Crystal & Space group & Functional & Result \\
\hline
BaF6SrZn & #163 & DFT (r2SCAN) & number of electrons in occupied 5p states per Ba atom 5.9; occupied Ba 5p band centre relative to the VBM -9.25 eV; number of electrons in occupied 3d states per Zn atom 10; occupied Zn 3d band centre relative to the VBM -2.50 eV; number of electrons in occupied 2p states per F atom 5.8; occupied F 2p band centre relative to the VBM -1.81 eV \\
CuO8TbW2 & #2 & DFT (r2SCAN) & number of electrons in occupied 5d states per Tb atom 1.1; occupied Tb 5d band centre relative to the VBM -5.24 eV; number of electrons in occupied 3d states per Cu atom 9.7; occupied Cu 3d band centre relative to the VBM -0.67 eV; number of electrons in occupied 5d states per W atom 3.1; occupied W 5d band centre relative to the VBM -6.16 eV \\
B2CLa & #166 & DFT (r2SCAN) & number of electrons in occupied 5d states per La atom 1.8; occupied La 5d band centre relative to EF -3.45 eV; number of electrons in occupied 4f states per La atom 0.2; occupied La 4f band centre relative to EF -1.83 eV; number of electrons in occupied 2p states per B atom 2.3; occupied B 2p band centre relative to EF -4.26 eV \\
As2GeSr & #122 & r2SCAN+rVV10 & number of electrons in occupied 4s states per Ge atom 1.3; occupied Ge 4s band centre relative to the VBM -10.25 eV; number of electrons in occupied 4p states per Ge atom 2.5; number of electrons in occupied 4s states per As atom 1.7; occupied As 4s band centre relative to the VBM -11.07 eV; number of electrons in occupied 4p states per As atom 4.0 \\
Cl6Cs4V & #128 & r2SCAN+U+rVV10 & number of electrons in occupied 5p states per Cs atom 6.0; occupied Cs 5p band centre relative to the VBM -8.22 eV; number of electrons in occupied 3d states per V atom 3.6; occupied V 3d band centre relative to the VBM -0.77 eV; number of electrons in occupied 3p states per Cl atom 5.7; occupied Cl 3p band centre relative to the VBM -2.99 eV \\
AsO8S2Tl & #148 & DFT (r2SCAN) & number of electrons in occupied 6s states per Tl atom 2.0; occupied Tl 6s band centre relative to the VBM -2.44 eV; number of electrons in occupied 6p states per Tl atom 0.4; occupied Tl 6p band centre relative to the VBM -4.01 eV; number of electrons in occupied 4s states per As atom 1.8; occupied As 4s band centre relative to the VBM -8.10 eV \\
Ba2NiCoN2 & Pmmm & DFT (r2SCAN) & number of electrons in occupied 2p states per N atom 4.4; occupied N 2p band centre relative to EF -3.48 eV \\
AuCNiY2 & #123 & DFT (r2SCAN) & number of electrons in occupied 4d states per Y atom 2.1; occupied Y 4d band centre relative to EF -2.86 eV; number of electrons in occupied 3d states per Ni atom 8.7; occupied Ni 3d band centre relative to EF -2.54 eV; number of electrons in occupied 5d states per Au atom 9.6; occupied Au 5d band centre relative to EF -5.16 eV \\
B2O6RbSb & #9 & DFT (r2SCAN) & number of electrons in occupied 2p states per B atom 1.1; occupied B 2p band centre relative to the VBM -4.80 eV; number of electrons in occupied 2p states per O atom 5.0; occupied O 2p band centre relative to the VBM -2.77 eV \\
MgPd8Sr3 & #160 & DFT (r2SCAN) & number of electrons in occupied 4d states per Pd atom 9.5; occupied Pd 4d band centre relative to EF -2.60 eV \\
Cl5CuMnRb & #15 & r2SCAN+U+rVV10 & number of electrons in occupied 3p states per Cl atom 5.6; occupied Cl 3p band centre relative to the VBM -2.62 eV \\
Au2Pd2Sn4Sr3 & #71 & DFT (r2SCAN) & number of electrons in occupied 4d states per Pd atom 9.4; occupied Pd 4d band centre relative to EF -3.25 eV; number of electrons in occupied 5d states per Au atom 9.7; occupied Au 5d band centre relative to EF -4.82 eV; number of electrons in occupied 5s states per Sn atom 1.6; occupied Sn 5s band centre relative to EF -7.58 eV \\